[PET-MAD-S 1.6 (machine-learned potential)] monoclinic Ag2Ba2GaPbZn4 [C2, #5]: bulk modulus = 44 GPa
[SevenNet-l3i5 (machine-learned potential)] monoclinic magnesium beryllium cadmium selenide (MgBeCdSe3) [Cc, #9]: bulk modulus = 53 GPa
[PBEsol] tetragonal Fe2PdNi intermetallic [I4/mmm, #139]: bulk modulus = 204 GPa
[PET-MAD-S 1.6 (machine-learned potential)] cubic yttrium aluminum nitride (Y6Al2N) [Fm-3m, #225]: bulk modulus = 66 GPa
[PBEsol] rhombohedral Ru2Co5 intermetallic [R-3m, #166]: bulk modulus = 255 GPa
[Stillinger-Weber (force field)] orthorhombic CdHg2SeTe2 [Cmc21, #36]: bulk modulus = 46 GPa
[EAM (force field)] orthorhombic Ni4CuAg2 intermetallic [Cmcm, #63]: bulk modulus = 114 GPa
[PET-OMat-S (machine-learned potential)] monoclinic Mn3Fe6CoNi5 intermetallic [Cm, #8]: bulk modulus = 98 GPa
[MACE-MPA-0 (machine-learned potential)] Ba2BiSb3 [C2/m] (remark: doubtful): bulk modulus = 37 GPa
[MACE-MPA-0 (machine-learned potential)] monoclinic ordered CuZn1.5Hg0.5BSe4 [C2, #5]: bulk modulus = 66 GPa
[rVV10] HfSbTe4 [C2/m]: bulk modulus = 32 GPa
[PET-MAD-S 1.6 (machine-learned potential)] hexagonal titanium palladium silicide (TiPdSi) [P-62m, #189]: bulk modulus = 170 GPa